formula	case	theory	remark	most negative segregation energy from an interstitial site in bulk RuAl (negative if segregation is favoured) [eV]
interstitial O at the Σ9 (221)[1-10] symmetric tilt grain boundary in CsCl-type RuAl	one solute atom per 0.80 nm²	PBEsol	not checked against measurements	-1.31